Calculated properties

| crystal | space group | theory | energy of formation [eV/atom] |
|---|---|---|---|
| CsZnSnBr5 | C2/c | r2SCAN+rVV10 | -1.19 |
| Na3LaY2Se6 | C2/m | r2SCAN+rVV10 | -2.00 |
| monoclinic TlGdP2Se6 | No. 4 | r2SCAN+rVV10 | -0.76 |
| hexagonal Nb2VB6 | No. 191 | r2SCAN | -0.74 |
| rhombohedral RhPd | No. 166 | r2SCAN | 0.04 |
| monoclinic Mg8Rh2Ga | No. 12 | r2SCAN | -0.29 |
| Ta2Co2Zn | P4/mbm | r2SCAN | -0.09 |
| Fe3Co4 | I4/mmm | r2SCAN | -0.19 |
| Na2DyMoO4(PO4) | Ibca | r2SCAN | -2.72 |
| MgMo6Te6 | C2/m | r2SCAN+rVV10 | -0.36 |
| CaYAuSe3 | Pnma | r2SCAN | -1.64 |
| monoclinic Mn4O7F | No. 7 | r2SCAN+U | -1.93 |